First-principles data

compound	symmetry	system	method	electron affinity [eV]
La2NCl3(010) surface	Ibam	outermost layer Cl, subsurface La, from the bulk band edges	r2SCAN	2.67
Cs(C2HO4)(C2H2O4)·2H2O(10-1) surface	P-1	outermost layer half a layer of H, subsurface O, half a layer of H and Cs, from the bulk band edges	r2SCAN+rVV10	2.21